Au2BiIn (Pmmn), Pb dopant on an In site (Pb_In), substituted fraction x = 1/8; HSE; electronic density of states near the Fermi level (within about 0.4 eV) 0.340 states/eV per atom